Simulation summary

Task: estimate the r2SCAN+rVV10 result for ZnRh2SnO6 (P-3m1).
Answer: formation energy from the elements -1.16 eV/atom

Q: What does r2SCAN+rVV10 give for a SnSb2Te4(0001) slab (R-3m)?
A: The surface energy per unit area is 0.16 J m-2.

Task: estimate the DFT (PBEsol) result for Ti5NbTe8 (Pm).
Answer: elastic shear modulus 44 GPa and Young's modulus (Y) 110 GPa

Q: What does r2SCAN meta-GGA give for SiB20P20 (P1)?
A: The net magnetization is 0.00 μB/atom.

Q: What does r2SCAN meta-GGA give for a Ni3Pd2Cu(103) slab (P4/mmm)?
A: The surface energy per unit area is 1.65 J m-2.

Task: estimate the r2SCAN meta-GGA result for CaVO3 (P21).
Answer: formation energy from the elements -2.99 eV/atom

Task: estimate the G0W0's levels and their symmetry (from r2SCAN, with HSE06's spin-orbit coupling) result for LiCdBi (Pnma) (start: r²SCAN).
Answer: energy margin of the class assignment at the G0W0 level 0.68 eV and signed inversion gap at the G0W0 level (negative when bands are inverted) -0.68 eV

Q: What does r2SCAN+rVV10 give for Ba5Ti4Ge(BO3)10 (R-3)?
A: The mean atomic volume is 11.8 Å³/atom.

Task: estimate the r2SCAN meta-GGA result for an InMo3F12(100) slab (P21/c) (remark: may be polar).
Answer: surface energy per unit area 0.89 J m-2

Task: estimate the r2SCAN+rVV10 result for SrRhAs (P213) (without spin polarization).
Answer: elastic shear modulus 20 GPa and Young's modulus (Y) 55.8 GPa

Task: estimate the r2SCAN+U result for CrVO3 (R3c) (remark: the magnetic order is undecided).
Answer: maximum magnetic moment on an individual atom 2.39 μ_B, spontaneous magnetization 0.00 T and energy of the lowest non-ferromagnetic order relative to the ferromagnetic state -28.6 meV per magnetic atom

Task: estimate the r2SCAN meta-GGA result for a KSbO3-type Bi3Os3O11(111) slab.
Answer: surface energy per unit area 1.24 J m-2

Q: What does r2SCAN+rVV10 give for the (111) surface of BaWSe4 (Pnma) (remark: perhaps lowered by a distortion)?
A: The surface energy per unit area is 0.31 J m-2.

Task: estimate the r2SCAN+U result for the (10-1) surface of NaFeGa4O8 (P2/m).
Answer: surface energy per unit area 1.02 J m-2

Q: What does r2SCAN+rVV10 give for HgGeSe (P21/m)?
A: The formation energy from the elements is -0.10 eV/atom.

Q: What does r2SCAN meta-GGA give for Zr2WCrB2N2 (Amm2) (no spin)?
A: The formation energy from the elements is -1.16 eV/atom.